compound; symmetry; system; functional; remark; result
Fe₃PdNi₂; C2/m, monoclinic; +1% equibiaxial strain in (001); PET-OMat-S (machine-learned potential); -; volume 12.3 Å³ per atom
MoNbN₂; P6̄m2, hexagonal; sheared by +2.25% between the [0001] and [112̄0] axes; PBEsol; -; "mean distance to the nearest neighbour 2.138 Å; shortest distance from N to its first shell of neighbours 2.124 Å; longest distance from N to its first shell of neighbours 2.195 Å"
Na₂ZnSiSe₄; P3̄m1, trigonal; -; MACE-MPA-0 (machine-learned potential); doubtful: it includes the strain energy of another functional's geometry; formation energy -0.35 eV per atom
La₂NiZnBi₄; P4̄m2, tetragonal; at 4 GPa; PET-OMat-S (machine-learned potential); -; volume 25.4 Å³ per atom